DFT results

| formula | symmetry | theory | result |
|---|---|---|---|
| Al$_{2}$Au$_{7}$Zn | I4/mmm, tetragonal | r²SCAN | distance between the nearest gold and aluminum atoms 2.59 angstrom; distance between nearest gold atoms 2.84 angstrom; distance between the nearest gold and zinc atoms 2.84 angstrom |
| SnGeMoO6 | P42nm | r²SCAN | distance between the nearest germanium and oxygen atoms 1.90 angstrom; distance between the nearest molybdenum and oxygen atoms 2.00 angstrom; distance between the nearest tin and oxygen atoms 2.04 angstrom |
| Bi$_{6}$FeNb$_{3}$O$_{18}$ | P1, triclinic | r²SCAN+U | distance between the nearest niobium and oxygen atoms 1.83 angstrom; distance between the nearest iron and oxygen atoms 1.88 angstrom; distance between the nearest bismuth and oxygen atoms 2.15 angstrom |
| Rb4PoO4 | P-1 | r²SCAN | distance between the nearest polonium and oxygen atoms 2.02 angstrom; distance between the nearest rubidium and oxygen atoms 2.79 angstrom |
| Mg7IrPt2 | P3m1 | r²SCAN | distance between the nearest magnesium and platinum atoms 2.57 angstrom; distance between the nearest magnesium and iridium atoms 2.62 angstrom; distance between nearest magnesium atoms 2.75 angstrom |
| LaO$_{6}$PtRa$_{2}$ | Fm$\bar{3}$m, cubic | r²SCAN | distance between the nearest platinum and oxygen atoms 1.99 angstrom; distance between the nearest lanthanum and oxygen atoms 2.34 angstrom; distance between the nearest radium and oxygen atoms 3.07 angstrom |
| Sc$_{2}$YZn$_{6}$ | P6/mmm, hexagonal | r²SCAN | distance between nearest zinc atoms 2.44 angstrom; distance between the nearest scandium and zinc atoms 2.99 angstrom; distance between the nearest yttrium and zinc atoms 3.04 angstrom |
| C$_{2}$IKN$_{2}$ | C2/m, monoclinic | r²SCAN+rVV10 | distance between the nearest carbon and nitrogen atoms 1.16 angstrom; distance between the nearest carbon and iodine atoms 2.27 angstrom; distance between the nearest potassium and nitrogen atoms 2.82 angstrom |
| C$_{2}$CoCs$_{2}$O$_{6}$ | C2/m, monoclinic | r²SCAN+U+rVV10 | distance between the nearest carbon and oxygen atoms 1.28 angstrom; distance between the nearest cobalt and oxygen atoms 2.08 angstrom; distance between the nearest cesium and oxygen atoms 2.92 angstrom |
| NaSr2ReN4 | P21/m | r²SCAN | distance between the nearest rhenium and nitrogen atoms 1.80 angstrom; distance between the nearest sodium and nitrogen atoms 2.32 angstrom; distance between the nearest strontium and nitrogen atoms 2.59 angstrom |
| C$_{28}$H$_{22}$Cl$_{2}$N$_{2}$ | P$\bar{1}$, triclinic | r²SCAN+rVV10 | distance between the nearest hydrogen and nitrogen atoms 1.06 angstrom; distance between the nearest carbon and hydrogen atoms 1.08 angstrom; distance between nearest carbon atoms 1.35 angstrom; distance between the nearest hydrogen and chlorine atoms 1.96 angstrom |
| CeDy$_{3}$Rb$_{4}$S$_{8}$ | R$\bar{3}$m, rhombohedral | r²SCAN+rVV10 | distance between the nearest dysprosium and sulfur atoms 2.76 angstrom; distance between the nearest cerium and sulfur atoms 2.85 angstrom; distance between the nearest rubidium and sulfur atoms 3.26 angstrom |